First-principles data

Formula  Space group  Case  Method  Distance from the Al atom to its nearest neighbour, Te (charge +3) [Å]  Distance from the Al atom to its nearest neighbour, Cd (charge -1) [Å]
ordered Mg0.75Cd0.25Te  P-43m  Al at an interstitial site, ordered alloy  hybrid DFT (HSE06)  2.63  2.53